Calculated properties

r²SCAN+rVV10 gives ReSr<sub>2</sub>LiN<sub>4</sub> (space group P2<sub>1</sub>/m, monoclinic) a maximum n⁷p²/(ρv) for Brillouin scattering of 219.3 10⁻⁹ m² s/kg, a pressure dependence of the mean index of refraction d⟨n⟩/dP of 6.60 10⁻³ per GPa, a maximum stress-optic coefficient of 5.06 per TPa and a maximum acousto-optical figure of merit n⁶p²/(ρv³) for longitudinal sound waves of 3.60 10⁻¹⁵ s³/kg.

r²SCAN+rVV10 gives InYS<sub>3</sub> (space group R3m, rhombohedral) an effective mass of electrons of 0.26 m₀.

HSE06 hybrid DFT gives TiZnF<sub>6</sub> (space group Fm-3m, cubic) a computed smallest direct gap of 6.68 eV.

r2SCAN meta-GGA gives ZrNb7 (space group P4/mmm) an energy relative to competing phases of 48 meV atom⁻¹ and a total DOS at the Fermi energy of 1.54 per eV per atom.